DFT results

| formula | system | theory | remark | Arrhenius activation energy of the reaction from the adsorbed state (250 °C) [eV] | log10 of the rate constant of the reaction from the adsorbed state in s⁻¹ (250 °C) | log10 of the reverse rate constant in s⁻¹ (250 °C) | log10 of the reaction probability per collision (250 °C) |
|---|---|---|---|---|---|---|---|
| amorphous SiO2 with 4.1 F per nm² | reaction F* + BuSH → SBu* + HF (BuSH = butanethiol), 1.45 nm² cell, gas at 10 Pa | transition-state theory on HSE06-D3(BJ)//r2SCAN+rVV10 | r2SCAN+rVV10 missed its lab check on sticking probabilities; one patch of a glass that a learned potential made; the slab has a lower form; with estimated vibrations | 1.76 | -4.5 | 3.6 | -15.7 |